Computed values

* clinopyroxene CaZnGe<sub>2</sub>O<sub>6</sub> (space group C2/c): r²SCAN, quasi-harmonic to first order r²SCAN orientation-averaged coefficient of linear thermal expansion at 300 K 10.1 ppm/K, r²SCAN mean coefficient of linear thermal expansion (CLTE) between 300 and 1000 K 11.5 ppm/K, average Grüneisen parameter at 300 K (r2SCAN) 1.18, thermal pressure coefficient αK_T at 300 K calculated with r²SCAN 3.07 MPa/K
* TiZn<sub>2</sub>Ge (space group P4/mmm): DFT (r2SCAN) formation enthalpy -0.31 eV/atom